DFT results

Compound  Space group  Functional  Remark  ΔE_mix vs. R-3m Bi2Te3 and R-3m Sb2Te3 [meV/atom]
BiSbTe3  P2/m  HSE06  doubtful: it includes the strain energy of another functional's geometry  1.084
Bi3SbTe6  Pm  LDA (VWN)  doubtful: it includes the strain energy of another functional's geometry  1.348
BiSb3Te6  Pm  LDA (VWN)  doubtful: it includes the strain energy of another functional's geometry  1.404